| crystal | space group | case | functional | remark | result |
|---|---|---|---|---|---|
| O_3≡Si• defect near the SiO2/Si(001) interface (model 3) | - | 3.6 Å into the amorphous SiO2 from interface 2, total charge 0, reaction: Si• + HF → Si-F + H | HSE06 + transition-state theory with a kT/h prefactor | one path at one site in one model; the released atom ends up bonded, not free; more than one step, with one saddle converged; not checked against measurements | log10 of the zero-point-corrected forward rate per second (at 125 °C) 1.3; log10 of the zero-point-corrected forward rate per second (at 400 °C) 6.3 |
| monoclinic Re2SbO6 | C2/c | structure optimized with r2SCAN, axes chosen so that a > c > b | r²SCAN + spin-orbit coupling + Boltzmann transport with a constant mean free path | the same calculation in r2SCAN missed its lab check; so anisotropic that a polycrystal's value can lie far from the mean | ordinary weak-field Hall coefficient at 295 K (negative if electron-like) (averaged over directions) -5.01 ×10⁻¹⁰ m³/C |
| non-crystalline SiO2 with 4.1 surface OH groups per square nanometer | - | reaction O-H* + MoOCl4 → O-MoOCl3* + HCl at a full inhibitor layer of ethanol (bound by EtOH + OH* → C2H5O* + H2O; 3.4 per nm²), at a gas pressure of 10 Pa, in a 1.45 nm² simulation cell | transition-state theory on rev-vdW-DF2//r²SCAN+rVV10 | not checked against measurements; one patch of a glass that a learned potential made; the slab has a lower form; with estimated vibrations | log10 of the net rate per site in s⁻¹, ignoring competing reactions (250 °C) -13.0; log10 of the net rate per site in s⁻¹, ignoring competing reactions (400 °C) -10.3; log10 of the net rate per site in s⁻¹, ignoring competing reactions (550 °C) -8.6 |
| alpha-alumina | R-3c | C–Ca complex (C(Al)–Ca(Al)), charge -2, C1 symmetry, local vibrational mode: the 2nd highest of 2, mainly a stretch of O-C | DFT (r2SCAN) | its lab check passed, but had no case like this | harmonic wavenumber 1000 cm-1; harmonic wavenumber (¹³C in place of ¹²C at the defect's C) 978 cm-1; harmonic wavenumber (¹⁸O in place of ¹⁶O at an O 1.39 Å from the defect's C) 987 cm-1 |
| the gas-phase dissociative electron attachment e⁻ + InCl2(AsH3) → InCl2⁻ + AsH3 | - | - | r²SCAN-D4//ωB97X-D3(BJ) | not checked against measurements | thermochemical threshold energy at 0 K -2.83 eV |
| reaction SiN(C(CH3)(NCH(CH3)2))(CH(CH3)2)* → iPr-amd* + Si* on Co/Si-terminated CoSi(100) | - | iPr-amd: N,N'-diisopropylacetamidinate | r²SCAN+rVV10//rev-vdW-DF2 | the same calculation in rev-vdW-DF2 missed its lab check; no saddle, as the path falls straight to the products; the slab's lower magnetic state isn't used | energy of the proposed path's top above the adsorbed reactant 0.21 eV |
| Ir(111), with a quarter layer of O in fcc hollows (2×2) | - | surface Ir atom (bonded to O and 9 Ir, and to O of the adsorbate; 1.1 Å below the adsorbate-free surface's top heavy atom; one of 2 alike) beside adsorbed atomic O, coverage 0.98 per nm² | r²SCAN on r²SCAN+rVV10 geometries | - | Bader charge of Ir (ground state) 0.44 e; Bader charge of Ir (with the core hole, counting its charge) 0.27 e |
| gas-phase dissociative ionization e⁻ + 1,3,5-C6H3F3 → C6H2F3 (SMILES Fc1[c]c(F)cc(F)c1) + H⁺ + 2 e⁻ | - | parent molecule: 1,3,5-trifluorobenzene | PBE0-D3(BJ)//ωB97X-D3(BJ) | - | thermochemical threshold energy at 0 K 18.57 eV |
| 180° domain boundary on (21-30) in wurtzite Al0.833Sc0.167N | - | IDB* inversion domain boundary, kinks every 2½ unit cells, wall step by motion of these kinks, one realization of random disorder on 216 sites | r²SCAN on r²SCAN+rVV10 geometries | not checked against measurements | wall energy 230 mJ/m² |
| aqueous Si–N bond hydrolysis in the silicon nitride model cluster Si(OH)3-NHSiH3 with assistance from H2PO4⁻ | - | plus 3 explicit H2O, etchant conc. 1 M, proceeding associatively | ωB97M-V/SMD//B3LYP-D4 | this method missed its lab check; in ωB97M-V/SMD it lies below a neighboring minimum, so is no barrier from that side | Gibbs energy of the second transition state relative to the separated reactants (H transfer, 25 °C) 31.7 kJ/mol |
| one Sn atom on free-standing pristine monolayer 1H-TaS2 | - | where it lands, in a periodic sheet of 48 atoms | rev-vdW-DF2 | - | work function (on the atom's side) 5.30 eV |
| AlH2I on the (111) surface of copper | - | - | RPBE//rev-vdW-DF2 | the same calculation in rev-vdW-DF2 missed its lab check | adsorption energy (negative if bound) -1.03 eV; formation energy (against Al(s), HI(g) and H2(g)) -1.15 eV |
| bare Co(0001) surface | - | C atom (bonded to 3 H and Si; one of 2 alike) of intact adsorbed SiMe2(NMe2)2, coverage 1.19 × 10¹⁴ cm⁻² | RPBE ΔSCF on r²SCAN+rVV10 geometries | its lab check passed, but had no case like this; the hole is probably overscreened in this small cell | core-level C 1s binding energy (from the Fermi level, calibrated to one measured line) 284.67 eV |
| splitting of adsorbed CH3CH2CH2 into adsorbed CH3CH2CH and one hydrogen adatom on the silicon-terminated (210) face of TiSi (axis lengths b < c < a) | - | - | r²SCAN+rVV10//rev-vdW-DF2 | the same calculation in rev-vdW-DF2 missed its lab check; the barrier may be too low, as DFT didn't follow the whole path | activation barrier from the adsorbed reactant 0.70 eV |
| In-Ga-Zn oxide (amorphous, 1:3:2 metal atomic ratio) | - | O atom (bonded to 2 Ga and 1 Zn; 3.17 Å from the defect) at interstitial H (charge +1; as a hydroxyl; nearest metals Zn at 2.4 Å, Ga at 2.4 Å, In at 2.7 Å, Zn at 3.1 Å and In at 3.1 Å) | LAK on r²SCAN geometries | such values missed their lab check; a learned potential made the glass | quadrupole coupling C_Q of ¹⁷O 4.78 MHz |
| bixbyite In2O3 | Ia-3 | C on O's site next to N on O's site, charge +3, C1 symmetry, local vibrational mode: the 3rd highest of 7 | PBEsol at r²SCAN's lattice | its lab check passed, but had no case like this | harmonic wavenumber 989 cm-1 |